crystal; case; functional; remark; ε(+1/-1) − E_VBM, 4H-SiC [eV]
interstitial H close to the interfaces between SiO2 and both polar basal faces of 4H-SiC (model 3); 4.9 Å into 4H-SiC from interface 1, Si face (0001) of 4H-SiC against SiO2, bonded to 1 C + 1 Si at charge +1 and to 3 Si at charge -1; TASK; "one site in one model; the same calculation in HSE06 missed its lab check"; 1.53